Simulation summary

According to HSE, Au on Al's site in In3AlAs4 in P-43m (an ordered alloy) has a shortest Au–As separation, defect charge +1 of 2.48 Å, an off-center displacement of Au (charge state +1) of 0.18 Å, a shortest Au–As separation, defect charge 0 of 2.51 Å and an off-center displacement of Au (charge state 0) of 0.06 Å.